Simulation summary

formula, symmetry, method, remark, enthalpy of mixing ΔH_mix from the Immm end members GeSi3O8 and GeSn3O8 [meV atom⁻¹]
GeSnSi2O8, Immm, DFT-PBEsol, doubtful: it includes the strain energy of another functional's geometry, 75.63